First-principles data

Calculations on an uncharged 180° domain wall in an NbOI2-type monolayer of NbOClBr (Cl and Br on alternate bridges, with the metals paired across Cl) (started between two pairs of chains, two walls per 4 cells) with r2SCAN+rVV10 (remark: not checked against measurements; the wall may be at a saddle, and functionals differ widely) yield a domain-wall energy per unit length (negative when stripes are favoured) of 0.18 meV/Å, a width of the domain wall from the steepest gradient between rows of 4.0 Å and a maximum polar displacement within a domain as a fraction of the single-domain value of 1. With PBEsol, we obtain for an uncharged 180° domain wall in an SnS-type monolayer of GeS (at +4% strain along the armchair axis with the other axis held, started on a row with an upper metal, two walls per 6 cells) (remark: not checked against measurements; the wall may be at a saddle, and functionals differ widely) a domain-wall energy per unit length (negative when stripes are favoured) of 93.14 meV/Å and a maximum polar displacement within a domain as a fraction of the single-domain value of 0.99. Calculations on an uncharged 180° domain wall in an SnS-type monolayer of PbGeSe2 (Ge and Se above, Pb and Se below) (started on a row with a lower metal, two walls per 6 cells) with PBEsol (remark: not checked against measurements; the wall may be at a saddle, and functionals differ widely) yield a domain-wall energy per unit length (negative when stripes are favoured) of 35.00 meV/Å and a maximum polar displacement within a domain as a fraction of the single-domain value of 1.02.